Simulation summary

* Ag3Al in C2/m, (100) surface, 6.0 Å film: PBEsol E_vac − E_F 4.45 eV
* Ta2NiSi2 in C2/m: PBEsol near-Fermi-level density of states (DOS, window half-width ≈ 0.2 eV) 0.196 states/eV per atom
* calcium zirconium oxide (CaZrO3) in Cmcm, (010) surface plane, thickness t = 10.3 Å: LDA (remark: doubtful: it includes the strain energy of another functional's geometry) γ_surf 1.61 J/m2
* CoAsO4 in C2/m, two-dimensional structure, 1L nanosheet: LDA electron affinity 6.33 eV